amorphous InGaZnO4 (cooled at 270 K/ps), In atom (neighbours O at 2.12, 2.15, 2.18, 2.21, 2.28 and 2.28 Å; nearest metal Zn at 3.05 Å; 5.17 Å from the defect) at an O vacancy (charge +1; the missing O was bonded to 2 In and 1 Ga; nearest metals In at 1.1 Å, In at 2.4 Å, Ga at 2.9 Å, Ga at 3.3 Å and Zn at 3.7 Å) by DFT-r2SCAN (remark: not checked against measurements; a learned potential made the glass; the structure isn't a minimum in HSE06; this method's Ga and In couplings were 30 to 70% too small in two measured radicals; the isotropic part lacks core polarization; this form is never the stable one in HSE06) -> isotropic hyperfine interaction with the indium-115 nucleus 40.4 MHz, ¹¹⁵In A-tensor principal value (smallest by absolute value) 39.4 MHz, A$_{mid}$(¹¹⁵In) (hyperfine principal value of intermediate magnitude) 39.7 MHz, largest-magnitude principal value of the ¹¹⁵In hyperfine tensor 42.2 MHz